monoclinic BiSb₅Te₉ in Cm, No. 8, two-dimensional (2D) nanosheet, 1L by LDA => electron effective mass m* 0.09 m_0
monoclinic In₅GaAl₄P₁₀ (indium gallium aluminum phosphide) in Pm, No. 6 by TPSS (remark: doubtful) => electron effective mass m* 0.37 m_0
rhombohedral ScAlO₃ (scandium aluminum oxide) in R3c, No. 161 by LAK => electron effective mass m* 3.25 m_0
monoclinic ZrSn₂GeO₈ in Pm, No. 6 by PBEsol => electron effective mass m* 0.27 m_0